First-principles data

Calculations on InAl2P2Sb (#44) with r2SCAN yield a directionally averaged hole effective mass (harmonic mean) of 0.397 m₀, a Hill-averaged shear modulus G_H of 38.78 GPa, a Hill Young's modulus E_H of 98.28 GPa, a Poisson's ratio ν_H in the Hill approximation of 0.267 and a hardness (Vickers, empirical estimate) of 5.856 GPa.
Calculations on RbKMgO2 (#107) with PBEsol (remark: doubtful) yield a directionally averaged hole effective mass (harmonic mean) of 1.776 m₀.
Calculations on Li2InCl3 (#71) with PBEsol yield a directionally averaged hole effective mass (harmonic mean) of 0.670 m₀, a Hill-averaged shear modulus G_H of 12.39 GPa, a Hill Young's modulus E_H of 32.58 GPa, a Poisson's ratio ν_H in the Hill approximation of 0.315 and a longitudinal sound speed in the polycrystalline material of 3.898 km s⁻¹.
With r2SCAN, we obtain for ZnC4H4Se4 (C2) (remark: doubtful) a directionally averaged hole effective mass (harmonic mean) of 2.277 m₀.
With LDA, we obtain for ordered Mg0.5Hg0.5O (#166) a directionally averaged hole effective mass (harmonic mean) of 1.298 m₀.
With optB88-vdW, we obtain for InBAl3N5 (#160) a directionally averaged hole effective mass (harmonic mean) of 0.716 m₀.
Calculations on Li3AgSr4As4 (#121) with SOGGA (remark: doubtful) yield a directionally averaged hole effective mass (harmonic mean) of 0.211 m₀.
With r2SCAN+rVV10, we obtain for ordered Al0.5Ga0.5VO4 (#8) (remark: doubtful) a directionally averaged hole effective mass (harmonic mean) of 2.442 m₀.
With r2SCAN, we obtain for Hg2PbSSe2 (#156) (remark: doubtful: the gap is so narrow that the bands may be inverted) a directionally averaged hole effective mass (harmonic mean) of 0.172 m₀.
Calculations on AlSiSe (#166) with TASK yield a directionally averaged hole effective mass (harmonic mean) of 0.489 m₀.
Calculations on BeAlSiP3 (Cc) with r2SCAN+D3(BJ) yield a directionally averaged hole effective mass (harmonic mean) of 0.448 m₀.
With mTASK, we obtain for RbAlSe2 (I4/mcm) (remark: doubtful) a directionally averaged hole effective mass (harmonic mean) of 0.881 m₀.
Calculations on ordered Ba0.25Sr0.75S (#123) with LDA yield a directionally averaged hole effective mass (harmonic mean) of 0.494 m₀, a Hill-averaged shear modulus G_H of 33.51 GPa, a Hill Young's modulus E_H of 83.78 GPa, a stiffness matrix element C11 of 97.71 GPa and a stiffness matrix element C12 of 50.93 GPa.
With r2SCAN, we obtain for ordered CaHf0.5Zr0.5GeO5 (#2) (remark: doubtful: two programs disagree under PBEsol) a directionally averaged hole effective mass (harmonic mean) of 1.067 m₀.
With PBEsol, we obtain for Li2PbGeSe3S (Cm) a directionally averaged hole effective mass (harmonic mean) of 0.593 m₀, a Hill-averaged shear modulus G_H of 17.66 GPa, a Hill Young's modulus E_H of 45.12 GPa, a maximum zone-centre vibrational frequency of the computational cell of 374.5 cm-1, a ΔE_mix vs. I-42m Li2PbGeSe4 and I-42m Li2PbGeS4 of 1.823 meV per atom and a Poisson's ratio ν_H in the Hill approximation of 0.277.
With LDA+U, we obtain for Mg3MnSe2Te2 (R3m) (remark: not the ground state) a directionally averaged hole effective mass (harmonic mean) of 0.349 m₀ and a maximum local spin moment of 4.543 μB.
With HISS, we obtain for Na2SrSiO4 (I-42m) a directionally averaged hole effective mass (harmonic mean) of 3.397 m₀, a Hill-averaged shear modulus G_H of 30.46 GPa, a Hill Young's modulus E_H of 81.29 GPa, a stiffness matrix element C11 of 173.6 GPa, a stiffness matrix element C12 of 8.02 GPa and a stiffness matrix element C13 of 62.13 GPa.
With r2SCAN, we obtain for ordered K0.5Na0.5PbBr3 (#146) a directionally averaged hole effective mass (harmonic mean) of 0.557 m₀.
With r2SCAN, we obtain for Ge6Se2Te3S (#5) (remark: doubtful) a directionally averaged hole effective mass (harmonic mean) of 0.127 m₀.
Calculations on LiAgAl2Te3Se (#8) with BEEF-vdW (remark: doubtful) yield a directionally averaged hole effective mass (harmonic mean) of 0.624 m₀.
With SG4, we obtain for CsRbLi2S2 (P4mm) a directionally averaged hole effective mass (harmonic mean) of 1.074 m₀, a Hill-averaged shear modulus G_H of 14.82 GPa, a Hill Young's modulus E_H of 36.13 GPa, a stiffness matrix element C11 of 48.86 GPa and a stiffness matrix element C12 of 10.63 GPa.
Calculations on ordered AlSi0.5Ge0.5Te3 (#8) with rVV10 yield a directionally averaged hole effective mass (harmonic mean) of 0.381 m₀, a Hill-averaged shear modulus G_H of 14.50 GPa, a Hill Young's modulus E_H of 37.23 GPa, a maximum zone-centre vibrational frequency of the computational cell of 372.4 cm-1, a ΔE_mix vs. C2/m AlSiTe3 and C2/m AlGeTe3 of 1.855 meV per atom and a Poisson's ratio ν_H in the Hill approximation of 0.284.
With mBEEF, we obtain for Ca2SnP2 (Cmc21) a directionally averaged hole effective mass (harmonic mean) of 0.601 m₀.
With PBEsol, we obtain for ordered Ta0.5Nb0.5CoSi0.5Ge0.5 (#82) (remark: doubtful) a directionally averaged hole effective mass (harmonic mean) of 0.604 m₀.
With r2SCAN, we obtain for InSiP (#160) a directionally averaged hole effective mass (harmonic mean) of 0.240 m₀, a Hill-averaged shear modulus G_H of 42.99 GPa, a Hill Young's modulus E_H of 108.1 GPa, a stiffness matrix element C11 of 133.0 GPa and a stiffness matrix element C12 of 46.37 GPa.
Calculations on Rb2SrPb2Se4 (#12) with r2SCAN yield a directionally averaged hole effective mass (harmonic mean) of 1.047 m₀.
Calculations on Ba4PIBr4 (#8) with LDA yield a directionally averaged hole effective mass (harmonic mean) of 2.580 m₀.
Calculations on K3Au2I (P4/mmm) with r2SCAN yield a directionally averaged hole effective mass (harmonic mean) of 0.286 m₀.
With MN15-L, we obtain for Sn2PtSe6 (P-31m) a directionally averaged hole effective mass (harmonic mean) of 0.443 m₀.
Calculations on CsLiCdO2 (#156) with r2SCAN (remark: doubtful) yield a directionally averaged hole effective mass (harmonic mean) of 1.443 m₀.
With PBEsol, we obtain for LaYCu2O4 (P-6m2) (2 + 2 superlattice) (remark: doubtful) a directionally averaged hole effective mass (harmonic mean) of 2.352 m₀.
With PBEsol, we obtain for CsNa2SbSe3S (Cm) a directionally averaged hole effective mass (harmonic mean) of 1.415 m₀, a Hill-averaged shear modulus G_H of 7.28 GPa, a Hill Young's modulus E_H of 19.14 GPa, a maximum zone-centre vibrational frequency of the computational cell of 357.5 cm-1, a ΔE_mix vs. I-42m CsNa2SbSe4 and I-42m CsNa2SbS4 of 0.490 meV per atom and a Poisson's ratio ν_H in the Hill approximation of 0.314.